Calculated properties

Formula  Symmetry  Case  Theory  Remark  Result
wurtzite Si$_{0.5}$Ge$_{0.5}$  P6$_{3}$mc  +1% (0001) biaxial strain  GFN1-xTB (tight binding)  -  lowest optical phonon at the zone centre (negative if imaginary) 63.22 cm⁻¹
ordered Zr$_{0.25}$Ti$_{0.75}$O$_{2}$  P1  +0.5% (001) biaxial strain  rigid-ion Morse (force field)  doubtful  volume 12 Å³ per atom